Computed values

Within r²SCAN, trigonal Sn2GeSi9 (P31m) is found to have an empirically predicted hardness H_V of 8.534 GPa, a longitudinal wave speed c_L in a polycrystal of 6.731 km/s, an isotropic aggregate V_S of 4.041 km/s and a Debye temperature from elastic constants of 471.4 K.
Within r²SCAN, Ti3Co3GeSi2 (P-62m) (remark: doubtful: it includes the strain energy of another functional's geometry) is found to have an E_form of -0.65 eV/atom.
Within PBEsol, a neutral indium vacancy defect (Vac_In) (next to 4 As) in trigonal InGaPAs (P3m1) (cell size N_atoms = 32) (remark: doubtful: the moment doesn't fit the electron count, so bands are partly filled on this k-mesh) is found to have a computed occupied-unoccupied gap of 0.000 eV.
Within PBE, tetragonal Ti2RuAl (P4/mmm) is found to have an average DOS within approximately ±0.2 eV of the Fermi level of 0.950 states/eV per atom and a Fermi-surface average of v_F of 2.279 10⁵ m/s.
monoclinic PdNiSi2 (P21) was studied in PBEsol, where its length of lattice vector a equals 4.502 Å, its unit cell dimension b equals 4.822 Å, its unit-cell edge length c equals 4.658 Å, its ρ_calc equals 7.274 g/cm³, its mean nearest-neighbour distance equals 2.402 Å and its β (conventional cell) equals 92.33 deg.
Measurements on ZrO2 (monoclinic, P21/c) find a mean surface energy of 3.4 J/m² (surface enthalpy, anhydrous surface, averaged over facets, calorimetry on nanoparticles). The (001) surface plane of monoclinic zirconia (7.8 Å slab) was studied in MACE-MPA-0+D3(BJ) (machine-learned potential), where its surface energy per unit area equals 1.41 J/m2.
An ultrathin sheet of Sn3Se4S2 was studied in HSE03, where its ionization potential (IP) equals 6.62 eV.
Within rev-vdW-DF2, a neutral magnesium-on-gold antisite defect (Mg_Au) in cubic Mg4Ag3Au (Im-3m) (cell size N_atoms = 64) is found to have an average DOS within approximately ±0.4 eV of the Fermi level of 0.288 states/eV per atom.